Simulation summary

Task: estimate the optB88-vdW result for Sr₂RuRhO₆ (R3̄, No. 148).
Answer: N(E) within ~0.2 eV of EF 0.260 states/eV per atom, spin polarization around the Fermi energy 8.72 % and largest on-site spin moment 1.630 μB

Q: What does rev-vdW-DF2 give for Ti₂GaC (R3m, No. 160) (uniaxial strain ε = +2% along [11̄00])?
A: The N(E) within ~0.2 eV of EF is 0.343 states/eV per atom and the Fermi-surface average of vF is 4.224 10⁵ m/s.

Task: estimate the PBEsol result for WMo2 (P-1) (at 15 GPa).
Answer: N(E) within ~0.2 eV of EF 0.563 states/eV per atom

Task: estimate the revTPSS result for Ni₂ZnSi₂ (C2/m, No. 12).
Answer: N(E) within ~0.2 eV of EF 0.317 states/eV per atom